rearranged form of bare monoclinic HfO2(001), then modified (added HCl: 0.9 per nm²), recoil ejection of Cl from the surface, outward normal impulse on the chlorine atom, bound to the surface via 2 hafnium neighbors and recessed 0.86 Å from the highest atom, recoil energy 6.909 eV, one trajectory in a 1.06 nm² cell at 0 K; r²SCAN molecular dynamics (remark: the fragment may still share charge with the slab where its flight was stopped); potential energy gained by the system at time 8.71 fs 0.44 eV; potential energy gained by the system at time 17.71 fs 1.31 eV; potential energy gained by the system at time 26.71 fs 2.15 eV; potential energy gained by the system at time 37.21 fs 2.94 eV; potential energy gained by the system at time 49.21 fs 3.53 eV; potential energy gained by the system at time 62.71 fs 4.06 eV
c-Si, substitutional Bi complexed with a native Si interstitial, charge 0, spin 1/2, about Cs symmetry, nucleus: Si with 4 Si at 2.35 to 2.43 Å, 3.24 Å from the atom with the most spin, mean of 2 alike; r²SCAN on HSE06 geometries (remark: the isotropic part lacks core polarization); isotropic HFCC of ²⁹Si -83.3 MHz; anisotropic part b of the silicon-29 hyperfine interaction (where A∥ = a + 2b) -1.61 MHz
amorphous InGaO_x (In/Ga = 2/1), O atom (bonded to 3 In and 1 Ga; 3.86 Å from the defect) at an O vacancy holding one H (charge +1; as H on metal; the missing O was bonded to 4 In; nearest metals In at 2.0 Å, In at 2.2 Å, In at 2.3 Å, In at 2.6 Å and In at 3.6 Å); r2SCAN meta-GGA (remark: not checked against measurements; a learned potential made the glass; without the cell's charged background, about 0.2 eV higher per unit of positive charge; with the core hole its sign may differ); initial-state ΔBE(O 1s) vs. the O mean in the defect-free film 0.63 eV; O 1s binding energy shift in the initial-state approximation, relative to the same atom without the defect 0.06 eV
substitutional fluorine impurity (F_O) in amorphous In-Ga-Zn-O of composition In:Ga:Zn = 1:3:2, O site, defect-free cell: d(O–Ga) = 1.85 Å, d(O–In) = 2.06, 2.12 Å, d(O–Zn) = 2.47 Å; r2SCAN meta-GGA (remark: a learned potential made the glass; not checked against measurements; one site in one model; one of its charges may have a lower form; the ion has left its site, so it's more like an interstitial near a neutral vacancy; it settled at another place or with other bonds); (1+/1-) transition level below the conduction band -1.02 eV